Computed values

## a free-standing (100) film of 8 cation layers cut from tetragonal (P42/nmc) Hf0.5Zr0.5O2, indexed on a 3.6 × 3.6 × 5.2 Å cell, Hf and Zr in alternate planes, with 1 HCl taken up on each face per 37 Å² cell
r2SCAN+rVV10 results
remark: not checked against measurements; sensitive to the arrangement of H; the k-mesh can miss a band edge
ionisation energy (mean of both faces): 8.02 eV
E_vac − E_CBM averaged over both faces: 3.46 eV
computed E_gap (counting any surface states): 4.55 eV

## slab model of the tetragonal HfO₂ (112) surface (P42/nmc, free-standing, 8 cation layers), indices based on a 3.6 × 3.6 × 5.2 Å unit cell, +3% in-plane biaxial strain, no adsorbates
one-shot HSE06 on r2SCAN+rVV10 orbitals and geometries results
remark: not checked against measurements; it may have no barrier to the lower form; only metastable; the k-mesh can miss a band edge
ionisation energy (mean of both faces): 6.70 eV
E_vac − E_CBM averaged over both faces: 1.44 eV
computed E_gap (counting any surface states): 5.25 eV